According to DFT-r2SCAN, 9R Li (R-3m) has a defect-free London length λL calculated with r2SCAN, including the spin-orbit correction if any of 34 nm, a clean-limit coherence length (r2SCAN, with any SOC correction) of 5306 nm, a r2SCAN λ⟨ω²⟩ with spin-orbit correction where applied of 230 meV², an Allen-Dynes logarithmic average frequency ωln (r2SCAN, any SOC correction included) of 20.6 meV and a Bc(0 K) of 1 mT.
According to DFT-r2SCAN, cubic Y₃ZrO (Pm-3m) has a defect-free London length λL calculated with r2SCAN, including the spin-orbit correction if any of 71 nm, a clean-limit coherence length (r2SCAN, with any SOC correction) of 316 nm, a r2SCAN λ⟨ω²⟩ with spin-orbit correction where applied of 125 meV² and an Allen-Dynes logarithmic average frequency ωln (r2SCAN, any SOC correction included) of 12.9 meV.
According to DFT-r2SCAN, body-centered cubic Mo has a defect-free London length λL calculated with r2SCAN, including the spin-orbit correction if any of 27 nm, a clean-limit coherence length (r2SCAN, with any SOC correction) of 1273 nm, a r2SCAN λ⟨ω²⟩ with spin-orbit correction where applied of 245 meV² and an Allen-Dynes logarithmic average frequency ωln (r2SCAN, any SOC correction included) of 22.8 meV.
At the DFT-r2SCAN level, tetragonal Ba₂ZnGa₇ (P-4m2) shows a defect-free London length λL calculated with r2SCAN, including the spin-orbit correction if any of 60 nm, a clean-limit coherence length (r2SCAN, with any SOC correction) of 6035 nm, a r2SCAN λ⟨ω²⟩ with spin-orbit correction where applied of 81 meV² and an Allen-Dynes logarithmic average frequency ωln (r2SCAN, any SOC correction included) of 12.3 meV.